Compound & Symmetry & Case & Method & Remark & Result \\
\hline
AlAs (F-43m) with S on 3.12% of the As sites (6.8×10²⁰ cm⁻³) & - & periodic array of neutral dopants, at the undoped r2SCAN lattice, no spin-orbit coupling & TASK on r2SCAN geometries & not checked against measurements & penetration of the Fermi level into the rigid conduction band of the undoped host filled with as many electrons 0.351 eV; DOS at the Fermi level in the rigid-band approximation (undoped host, same electron density) 3.3e+21 per eV per cm³ \\
the gas-phase protolysis Hf(N(CH3)2)3Cp + HCOOH → Hf(N(CH3)2)2(HCOO)Cp + HN(CH3)2 & - & - & ωB97X-D3(BJ) & - & entropy change of the reaction at 298 K and 1 bar -13.8 J/(mol K); zero-point energy correction to the reaction enthalpy 5.9 kJ/mol \\
the reaction Mo(CO)6* + O* → Mo(CO)5* + CO2* on Mo(321) precovered with 10.8 O per nm² & - & 1.67 nm² cell & harmonic transition-state theory on RPBE//rev-vdW-DF2 & an adsorbed state may be short-lived; the barrier may be too high, as the path starts above the reactants' lowest state; may be too fast, as any rise to the separated fragments isn't counted & log10 of the forward reaction rate per site in s⁻¹ at unit coverages and 200 °C -40.5; log10 of the forward reaction rate per site in s⁻¹ at unit coverages and 300 °C -31.5; log10 of the forward reaction rate per site in s⁻¹ at unit coverages and 400 °C -25.1 \\
rutile tin(IV) oxide & - & $\mathrm{H_{i}}$-$\mathrm{In_{Sn}}$ complex, charge +1, spin 1/2, about C1 symmetry, nucleus: In with 6 O at 2.06 to 2.31 Å, part of the defect, 2.3 Å from the atom with the most spin & PBEsol on HSE06 geometries & the isotropic part lacks core polarization & ¹¹⁵In isotropic hyperfine constant -54.1 MHz; axial hyperfine parameter b for indium-115 (with A∥ = a + 2b) -1.19 MHz \\
bare (111)-oriented iridium surface & - & ordered monolayer of the alkyne C8H6 (R-C≡CH → RCC* + ½ H2, R = phenyl) & rev-vdW-DF2 & this kind of calculation missed its lab check & most stable coverage by energy per molecule (among 3.93, 4.49 and 5.24) 3.93 molecules/nm² \\
vapor-phase protonolysis of Ir(acac)(CO)$_2$ with CH$_3$SH, yielding Ir(CH$_3$S)(CO)$_2$ + 4-hydroxypent-3-en-2-one & - & Hacac: acetylacetone (enol), acac: acetylacetonate & ωB97M-V//ωB97X-D3(BJ) & - & Eckart tunneling correction factor for the highest transition state at 100 °C 1; Eckart tunneling correction factor for the highest transition state at 200 °C 1; Eckart tunneling correction factor for the highest transition state at 300 °C 1; Eckart tunneling correction factor for the highest transition state at 400 °C 1 \\
zinc-blende aluminium arsenide & No. 216 & $\mathrm{Si_{Al}}$-$\mathrm{O_{As}}$ complex, charge 0, C3v symmetry, local vibrational mode: the 6th highest of 8, mostly of atoms other than the defect's O and Si, in a phonon gap & r²SCAN & - & fractional contribution to the mode's kinetic energy from the largest contributor of 3 aluminum atoms 1.90 Å from the defect's oxygen 0.18; KE(Al)/KE(mode) for Al at 1.90 Å from defect O (2nd highest ratio of 3 such atoms) 0.18; kinetic energy distribution (KED) fraction for the 3rd most contributing of 3 Al atoms located 1.90 Å from the defect O 0.17; largest single-atom fractional contribution to the kinetic energy of the mode among 3 nearby aluminum atoms 0.04; fraction of the mode's kinetic energy on a nearby Al atom (2nd largest contribution among 3 such atoms) 0.04; modal KE fraction (nearby Al, 3rd highest value of 3) 0.03 \\
rutile GeO2 & P42/mnm & Ga on Ge's site next to interstitial H, charge 0, atom: O with 1 H at 0.99 Å, 2 Ge at 1.98 to 2.01 Å and 1 Ga at 2.06 Å, 1.0 Å from the defect & PBEsol ΔSCF on r2SCAN geometries & such values missed their lab check & ΔE$_B$(O 1s) relative to the perfect crystal 1.55 eV \\